In4AlBP4As2 (P1) | r²SCAN-L (remark: doubtful: it includes the strain energy of another functional's geometry) | E_mix (ref. In2BP2As and In2AlP2As, both Cm): 2.187 meV/atom